antiperovskite Sr3GeO (space group Pnma), (100) surface, top layer 2 Sr, then Ge, from the bulk band edges / r2SCAN+rVV10 / electron affinity: 1.31 eV
YPS (space group Pnma), (100) surface, ending in P over YS, from the bulk band edges / DFT-r2SCAN / electron affinity: 3.92 eV
lead tin telluride Pb3SnTe4 (space group Pmn21), (010) surface, top layer Te, then Sn, from the bulk band edges / DFT-HSE06 / electron affinity: 3.52 eV
Ba2Ag2NiO2Se2 (space group I4/mmm), (001) surface, ending in half a plane of Se over Ba, from the bulk band edges / DFT-HSE06 / electron affinity: 3.66 eV
Ca6As3P (space group P21/c), (001) surface, ending in half a plane of Ca2As2 over 2 Ca, AsP, 2 Ca and Ca2As2, from the bulk band edges / DFT-HSE06 / electron affinity: 2.07 eV
SnPO3F (stannous monofluorophosphate) (space group P21/c), (010) surface, top layer OF, then Sn, from the bulk band edges / r2SCAN+rVV10 / electron affinity: 2.80 eV
half-Heusler ErAuSn (space group F-43m), (100) surface, top layer half a plane of Au, then ErSn, from the bulk band edges / DFT-HSE06 (remark: 4f levels left out) / electron affinity: 3.69 eV
Pb2MgTeO6 (space group Fm-3m), (100) surface, ending in half a plane of Pb2O2 over MgTeO4, from the bulk band edges / DFT-r2SCAN / electron affinity: 3.02 eV
silver bismuth chromium oxide AgBiCr4O14 (space group I4), (100) surface, top layer O, then O, half a plane of O and Cr, from the bulk band edges / DFT-r2SCAN / electron affinity: 6.33 eV
LiWSbO6 (space group Pbcn), (130) surface, top layer half a plane of O, then half a plane of O and O, from the bulk band edges / DFT-r2SCAN / electron affinity: 5.43 eV
magnesium zinc cobalt fluoride MgZnCoF6 (space group P-31c), (10-10) surface, top layer ZnCoF4, then Mg2F4, from the bulk band edges / DFT-HSE06 / electron affinity: 1.68 eV
CuBS2 (space group P21), (10-1) surface, top layer B, then S, from the bulk band edges / DFT-r2SCAN / electron affinity: 4.52 eV
SrYAgTe3 (space group Cmcm), (001) surface, ending in half a plane of SrAgTe over Te, from the bulk band edges / r2SCAN+rVV10 / electron affinity: 3.78 eV
cubic strontium manganese trioxide, (110) surface, top layer half a plane of O, then SrMnO, from the bulk band edges / DFT-HSE06 / electron affinity: 5.37 eV
copper magnesium tin telluride Cu2MgSnTe4 (space group I-4), (103) surface, top layer Te, then Cu, from the bulk band edges / DFT-HSE06 / electron affinity: 4.88 eV
CaNb2O6 (space group Pbcn), (110) surface, ending in O over O and Nb, from the bulk band edges / DFT-HSE06 / electron affinity: 3.21 eV